{"compound": "cubic gallium phosphide(110) surface", "system": "slab thickness = 11.5 Å", "method": "MS2", "remark": "doubtful: it includes the strain energy of another functional's geometry", "surface energy γ [J/m²]": 0.88, "observed": "surface energy 1.9 J/m² (zinc-blende, (110) face)"}